We ran GGA-PBE on SnCs2ClI5 in I4mm, #107 (remark: doubtful: the gap is so narrow that the bands may be inverted) and found that its electron band mass is 0.26 m₀.

We ran GGA-PBE on otavite (CdCO3) in R-3c, #167 and found that its mean high-frequency relative permittivity is 3.322, its long-wavelength refractive index n∞ averaged over polarisation directions is 1.823 and its Δn (ne − no) is -0.253. Measurements on it find a refractive index of 1.612 (otavite, calcite type, at 589 nm, along c).

When gallium substituting for lead (GaPb) (next to 3 Se and 3 Te) in Pb3Se2Te in P-3m1, #164 (16.7% Ga doping, in-plane biaxial strain of -1.5%, (0001) orientation (pseudocubic {111})) is calculated with r²SCAN (remark: doubtful), the total magnetic moment per cell is 0.463 Bohr magnetons and the maximum site-projected spin moment is 0.084 Bohr magnetons.

We ran GGA-PBE on copper substituting for zinc (CuZn) in ZnPdSrSi2 in I-4m2, #119 (1 out of 5) and found that its substitution energy E_sub is -0.02 eV.

We ran SevenNet-0 (machine-learned potential) on Pd3TaTi2Si2Ge in Pm, #6 and found that its GH is 39.27 GPa, its E_Hill is 109.0 GPa, its highest zone-center phonon frequency of the computed cell is 372.5 1/cm, its excess enthalpy over a mechanical mixture of Amm2 Ti2TaPd3Ge3 and Amm2 Ti2TaPd3Si3 is -8.720 meV atom⁻¹, its VRH Poisson's ratio is 0.388 and its vL (polycrystal) is 4.961 km/s.

When the (010) AlIn2PAs2 surface in Imm2, #44 (6.2 Å slab) is calculated with HSE06@PBE, the VBM depth below vacuum is 5.42 eV.

When a (010) film of CsRb (about 13 Å thick (on the ordered crystal's own axes), with Ba for the outermost Cs) is calculated with PW91, the E_vac − EF is 2.20 eV.

When the (100) Bi2O2Se surface in I4/mmm, #139 (3.9 Å slab) is calculated with PBE0, the computed energy band gap is 2.98 eV.